Computed values

FeSnRuO6 [P42nm], (001) surface, top layer half a plane of SnO2, then FeO2 and, on the other side, top layer half a plane of SnO2, then RuO2
functional: r2SCAN meta-GGA
mean surface energy: 1.87 J/m²
mean tensile surface stress averaged over directions: 1.4 N/m

NaS2 [I-42d], (112) surface, top layer half a plane of Na, then Na and S
functional: r2SCAN meta-GGA
mean surface energy: 0.28 J/m²
filled surface states above valence top: 0.29 eV
mean tensile surface stress averaged over directions: 0.0 N/m

filled skutterudite CeRu4P12, (110) surface, top layer half a plane of P, then P and, on the other side, top layer half a plane of P, then Ru2P2
functional: r2SCAN meta-GGA
mean surface energy: 1.71 J/m²
mean tensile surface stress averaged over directions: -0.4 N/m

LaMnCoSi2 [I-4m2], (103) surface, top layer Mn, then Si and, on the other side, top layer Co, then Si
functional: r2SCAN meta-GGA
mean surface energy: 1.32 J/m²
mean tensile surface stress averaged over directions: 0.3 N/m